{"compound": "PdCs₂TeS", "space_group": "No. 44", "method": "r2SCAN+SOC", "spin splitting of the valence band [meV]": 23, "valence-band spin-splitting constant [eV Å]": 0.25, "conduction-electron spin splitting [meV]": 110}
{"compound": "NbBaF₆", "space_group": "No. 2", "method": "DFT-r2SCAN", "calculated minimum direct band gap [eV]": 0.85}
{"compound": "SnU₂K₂Te₆", "space_group": "No. 12", "method": "r2SCAN+rVV10 shifted to the HSE06 gap", "n (λ = 589 nm, E at 3° to a)": 0.57, "n (E ∥ b, λ = 589 nm)": 2.12, "589 nm index of refraction with vibration direction nearly normal to (001)": 2.53}
{"compound": "3R-NbSe2", "space_group": "R3m", "expt.": "NbSe2 (P63/mmc): bulk modulus = 41 GPa", "method": "r2SCAN+rVV10", "K_0 [GPa]": 45}
{"compound": "NiP₂O₇", "space_group": "No. 2", "method": "DFT-HSE06", "calculated minimum direct band gap [eV]": 2.08, "calculated band gap including spin-orbit coupling [eV]": 1.99}
{"compound": "Ir₃Ni", "space_group": "No. 166", "method": "DFT-r2SCAN", "lightness (L*)": 89, "CIELAB a*": 0.00, "yellowness (b*)": 2, "chroma (C*_ab)": 2}
{"compound": "Ag₂PdMg₆", "space_group": "No. 164", "method": "DFT-r2SCAN", "volume per atom [Å³/atom]": 19}
{"compound": "NbHfTe₄", "space_group": "No. 164", "method": "r2SCAN+rVV10", "lightness (L*)": 65, "CIELAB a*": 9, "yellowness (b*)": 7, "chroma (C*_ab)": 12}
{"compound": "ZrTiMoRh", "space_group": "P4mm", "method": "DFT-r2SCAN", "modulus of rigidity (G) [GPa]": 45.4, "modulus of elasticity in tension [GPa]": 126, "Poisson ratio": 0.38, "theoretical density [g/cm³]": 8.43, "B [GPa]": 178, "universal anisotropic index": 1.6}
{"compound": "Zn₂Au₂Mg₂Sc", "space_group": "No. 166", "method": "DFT-r2SCAN", "lightness (L*)": 76, "CIELAB a*": 4, "yellowness (b*)": 4, "chroma (C*_ab)": 6}
{"compound": "Cu₂SrGeSe₄", "space_group": "No. 31", "expt.": "Cu2SrGeSe4 (orthorhombic, Ama2): density = 5.279 g/cm³ (single crystal, from X-ray cell)", "method": "r2SCAN+rVV10", "energy above the ground-state hull [meV per atom]": 80, "atomisation energy per atom [eV/atom]": 3.87, "theoretical density [g/cm³]": 5.16}
{"compound": "SnIn₄Mg", "space_group": "No. 187", "method": "DFT-r2SCAN", "ε_2^inter(0.5 eV)": 240, "ε_2^inter(0.75 eV)": 111, "ε_2^inter(1 eV)": 58, "ε_2^inter(1.25 eV)": 39, "ε_2^inter(1.5 eV)": 26, "ε_2^inter(2 eV)": 13}
{"compound": "RhRuTaGe", "space_group": "No. 119", "method": "DFT-r2SCAN", "volume per atom [Å³/atom]": 15}
{"compound": "Cu₃La₃Sb₄", "space_group": "No. 220", "method": "r2SCAN+SOC", "spin splitting of the valence band [meV]": 0.00, "conduction-electron spin splitting [meV]": 0.00}
{"compound": "RuTl₂Cl₂F₄", "space_group": "No. 2", "method": "DFT-r2SCAN", "conduction-band effective mass [m0]": 20.00}
{"compound": "InFeBa₂O₆", "space_group": "No. 123", "method": "r2SCAN+U", "ε′(633 nm)": 4.1, "ε_2 at 633 nm": 3.5}
{"compound": "Sn₃La₆N₂", "space_group": "No. 139", "method": "DFT-r2SCAN", "ε_2^inter(3 eV)": 12, "ε_2^inter(5 eV)": 7.5}
{"compound": "C32H28N10O4S2", "space_group": "P-1", "method": "DFT-HSE06", "calculated bandgap energy [eV]": 2.8}
{"compound": "Ni3(PO4)2", "space_group": "P-1", "method": "r2SCAN+U", "largest sphere-integrated spin magnetic moment [μ_B]": 1.71}
{"compound": "CrBaS₃", "space_group": "No. 194", "method": "DFT-r2SCAN", "nearest-neighbour bond length d(Cr–S) [Å]": 2.36, "nearest-neighbour bond length d(Ba–S) [Å]": 3.36}
{"compound": "CoTmC₂", "space_group": "No. 38", "method": "DFT-r2SCAN", "K_0 [GPa]": 189}
{"compound": "Fe2HfSnO6", "space_group": "P1", "method": "DFT-HSE06", "largest magnitude of the magnetisation integrated over one Fe-centred atomic sphere [μ_B]": 3.41}
{"compound": "Ga₄Hf₃", "space_group": "No. 63", "method": "DFT-r2SCAN", "heat of formation [eV/atom]": -0.5}
{"compound": "Ca₃BaS₄", "space_group": "No. 194", "method": "r2SCAN+rVV10 shifted to the HSE06 gap", "threshold energy for direct absorption of 1 per micrometer [eV]": 3.88, "calculated energy difference ΔE (absorption onset minus band gap) [eV]": 0.80, "threshold energy for direct absorption of 10 per micrometer [eV]": 4.00, "direct-transition absorption coefficient α(589 nm) [per μm]": 0.00, "ideal solar cell efficiency for a 0.5 μm thick absorber with direct absorption only [%]": 0.1}
{"compound": "Ba4Au3Al", "space_group": "Pmm2", "method": "DFT-r2SCAN", "ε_2^inter(0.5 eV)": 59, "ε_2^inter(0.75 eV)": 33, "ε_2^inter(1 eV)": 23, "ε_2^inter(1.25 eV)": 16, "ε_2^inter(1.5 eV)": 16, "ε_2^inter(2 eV)": 8.2}
{"compound": "Sr5Zn2Sn5", "space_group": "C2/m", "method": "DFT-r2SCAN", "PDOS(E_F) of strontium 4d orbitals per eV per atom of Sr": 0.24, "PDOS(E_F) of zinc 3d orbitals per eV per atom of Zn": 0.010, "PDOS(E_F) of tin 5s orbitals per eV per atom of Sn": 0.035, "PDOS(E_F) of tin 5p orbitals per eV per atom of Sn": 0.53}
{"compound": "C₅H₆ClN₃O₃", "space_group": "No. 14", "method": "r2SCAN+rVV10", "V_zz at the Cl nucleus [×10²¹ V/m²]": 36.7, "asymmetry parameter η of the Cl EFG tensor": 0.10, "magnitude of the Cl quadrupole coupling constant [MHz]": 72.5, "highest NQR transition frequency for Cl [MHz]": 36.3}
{"compound": "Zn₈AgSc₃", "space_group": "No. 160", "method": "DFT-r2SCAN", "V_zz at the Ag nucleus [×10²¹ V/m²]": 0.21, "asymmetry parameter η of the Ag EFG tensor": 0.00}
{"compound": "CuPtPdLa₂", "space_group": "No. 11", "method": "DFT-r2SCAN", "ε′(633 nm)": 0.35, "ε_2 at 633 nm": 13}
{"compound": "Pb₂RbP₅O₁₅", "space_group": "No. 7", "method": "DFT-r2SCAN", "m_e* (18° from c*) [m0]": 0.83, "electron m* at 18° relative to the a axis [m0]": 1.1, "electron mass parallel to the b-axis [m0]": 2.5}
{"compound": "Cu₂AgLiO₂", "space_group": "No. 72", "method": "DFT-HSE06", "calculated minimum direct band gap [eV]": 2.22, "calculated band gap including spin-orbit coupling [eV]": 2.14}
{"compound": "TlK₃Br₄", "space_group": "No. 139", "method": "r2SCAN+rVV10", "n(K 3p) per atom summed over filled states": 6.0, "barycentre of the filled part of the K 3p band referenced to the valence band edge E_v [eV]": -12.78, "n(Tl 6s) per atom summed over filled states": 1.9, "barycentre of the filled part of the Tl 6s band referenced to the valence band edge E_v [eV]": -3.78, "n(Tl 6p) per atom summed over filled states": 0.9, "n(Br 4p) per atom summed over filled states": 5.7}